First-principles data

compound	space group	functional	result
Ag2 Ge1 Se4 Zn1	I-4	r2SCAN	energy spacing of the two uppermost valence bands 0.15 eV
Au1 La1 Te2	Pm	r2SCAN+SOC	valence-band spin splitting 69 meV; k-linear spin-splitting coefficient of the valence band 0.45 eV Å; spin splitting of the conduction band 120 meV; conduction-band spin-splitting coefficient α 0.52 eV Å